HSE predicts that rhombohedral PtPdNi2 (R3m) has a mean density of states in a window of roughly ±0.2 eV centred on E_F of 0.404 states/eV per atom, a spin polarization near E_F of -37.07 % and a largest local spin magnetic moment μ_spin of 1.237 Bohr magnetons.